Computed values

r2SCAN+rVV10 gives initially bare Nb(110), after adsorbing 1.1 S per nm² (0.92 nm² cell) (remark: from a provisional projection) an average back-bond ICOHP to Nb before surface modification (bonds that stay intact, surface Nb that receives 1 added S) of -2.13 eV and a mean ICOHP of the intact Nb–Nb back bonds after modification, for surface Nb bonded to 1 added S of -1.96 eV.